Simulation summary

crystal & space group & system & method & result \\
\hline
LiBa3Ir2O9 & P63/mmc & (11-20) surface & r²SCAN & E_surf 0.73 J/m^2 \\
Hf3SnO8 & P1 & - & r²SCAN & bulk modulus 215 GPa \\
orthorhombic Ba2ScAs2 & Ibam & - & PBEsol & mean atomic volume 31.3 Å³ per atom \\
trigonal ZrSnSe4 & P-3m1 & temperature: 900, bands: hse06, carriers: electrons, doping: 19 & strained cells' stresses (r2SCAN) & longitudinal elastic constant supplied to AMSET 45 GPa \\